DFT results

According to MACE-MPA-0 (machine-learned potential), gold at the nickel position in Ni$_{2}$Co$_{3}$Si$_{10}$ in P$\bar{1}$ (1 out of 4) has a substitution energy of 2.46 eV.